Q: What does r2SCAN give for rhombohedral BaPdNiSi (#160) (with the lattice vectors of BaPdNiGa)?
A: The phonon-limited in-plane resistivity ρab at 300 K is 13.93 μΩ·cm, the phonon contribution to the c-axis resistivity at 300 K is 291.8 μΩ·cm, the electron-phonon coupling constant λ is 0.451 and the electron mean free path (EMFP) at 300 K is 6.026 nm.

Q: What does r2SCAN give for LaScPtSi2 (I-4m2)?
A: The phonon-limited in-plane resistivity ρab at 300 K is 31.53 μΩ·cm, the phonon contribution to the c-axis resistivity at 300 K is 36.50 μΩ·cm, the electron-phonon coupling constant λ is 0.159 and the electron mean free path (EMFP) at 300 K is 12.73 nm.

Task: estimate the r2SCAN result for Ba2AuSb (P4/mmm).
Answer: phonon-limited in-plane resistivity ρab at 300 K 169.0 μΩ·cm, phonon contribution to the c-axis resistivity at 300 K 38.75 μΩ·cm, electron-phonon coupling constant λ 0.379 and electron mean free path (EMFP) at 300 K 5.569 nm

Q: What does r2SCAN give for tetragonal MoRh6Ga (#123)?
A: The phonon-limited in-plane resistivity ρab at 300 K is 14.33 μΩ·cm, the phonon contribution to the c-axis resistivity at 300 K is 16.25 μΩ·cm, the electron-phonon coupling constant λ is 0.350 and the electron mean free path (EMFP) at 300 K is 6.788 nm.

Task: estimate the PBEsol result for tetragonal LaB2C2 (#140).
Answer: phonon-limited in-plane resistivity ρab at 300 K 11.40 μΩ·cm, phonon contribution to the c-axis resistivity at 300 K 19.92 μΩ·cm, electron-phonon coupling constant λ 0.312 and electron mean free path (EMFP) at 300 K 13.98 nm

Q: What does PBEsol give for trigonal Ru2Ni (#164) (under biaxial strain of +2.4% in the (0001) plane)?
A: The phonon-limited in-plane resistivity ρab at 300 K is 17.60 μΩ·cm, the phonon contribution to the c-axis resistivity at 300 K is 29.13 μΩ·cm, the electron-phonon coupling constant λ is 0.854 and the electron mean free path (EMFP) at 300 K is 2.649 nm.

Task: estimate the PBEsol result for rhombohedral MgZr2C (#166) (with the lattice vectors of MgTi2C).
Answer: phonon-limited in-plane resistivity ρab at 300 K 12.14 μΩ·cm, phonon contribution to the c-axis resistivity at 300 K 28.54 μΩ·cm, electron-phonon coupling constant λ 0.143 and electron mean free path (EMFP) at 300 K 15.76 nm

Q: What does r2SCAN give for TaRh3 (P63/mmc)?
A: The phonon-limited in-plane resistivity ρab at 300 K is 12.08 μΩ·cm, the phonon contribution to the c-axis resistivity at 300 K is 10.48 μΩ·cm, the electron-phonon coupling constant λ is 0.290 and the electron mean free path (EMFP) at 300 K is 10.20 nm.

Task: estimate the r2SCAN result for hexagonal Ru5Cu3 (#187) (with the lattice vectors of Ru5Pt3).
Answer: phonon-limited in-plane resistivity ρab at 300 K 14.90 μΩ·cm, phonon contribution to the c-axis resistivity at 300 K 33.97 μΩ·cm, electron-phonon coupling constant λ 0.557 and electron mean free path (EMFP) at 300 K 4.587 nm

Task: estimate the r2SCAN result for HfZrMoRh (P4mm).
Answer: phonon-limited in-plane resistivity ρab at 300 K 25.54 μΩ·cm, phonon contribution to the c-axis resistivity at 300 K 28.71 μΩ·cm, electron-phonon coupling constant λ 0.493 and electron mean free path (EMFP) at 300 K 5.540 nm

Task: estimate the r2SCAN result for tetragonal SrPtAl2Si (#107).
Answer: phonon-limited in-plane resistivity ρab at 300 K 14.66 μΩ·cm, phonon contribution to the c-axis resistivity at 300 K 23.19 μΩ·cm, electron-phonon coupling constant λ 0.355 and electron mean free path (EMFP) at 300 K 9.893 nm

Task: estimate the r2SCAN result for Sr2Ag2SiGe (P4mm).
Answer: phonon-limited in-plane resistivity ρab at 300 K 27.55 μΩ·cm, phonon contribution to the c-axis resistivity at 300 K 170.5 μΩ·cm, electron-phonon coupling constant λ 0.395 and electron mean free path (EMFP) at 300 K 5.101 nm

Task: estimate the r2SCAN result for CaPt2B2C (I4/mmm).
Answer: phonon-limited in-plane resistivity ρab at 300 K 16.14 μΩ·cm, phonon contribution to the c-axis resistivity at 300 K 17.33 μΩ·cm, electron-phonon coupling constant λ 0.225 and electron mean free path (EMFP) at 300 K 19.25 nm

Task: estimate the r2SCAN result for hexagonal Sc4InN2S (#187) (with the lattice vectors of Sc4InC2S).
Answer: phonon-limited in-plane resistivity ρab at 300 K 27.10 μΩ·cm, phonon contribution to the c-axis resistivity at 300 K 395.9 μΩ·cm, electron-phonon coupling constant λ 0.423 and electron mean free path (EMFP) at 300 K 4.615 nm

Task: estimate the r2SCAN result for rhombohedral GaSnO2 (#166).
Answer: phonon-limited in-plane resistivity ρab at 300 K 5.336 μΩ·cm, phonon contribution to the c-axis resistivity at 300 K 107.9 μΩ·cm, electron-phonon coupling constant λ 0.357 and electron mean free path (EMFP) at 300 K 21.95 nm

Q: What does PBEsol give for Sr3CaMg2 (P4/mmm) (on the lattice of Ba3CaMg2)?
A: The phonon-limited in-plane resistivity ρab at 300 K is 28.80 μΩ·cm, the phonon contribution to the c-axis resistivity at 300 K is 35.95 μΩ·cm, the electron-phonon coupling constant λ is 0.256 and the electron mean free path (EMFP) at 300 K is 7.089 nm.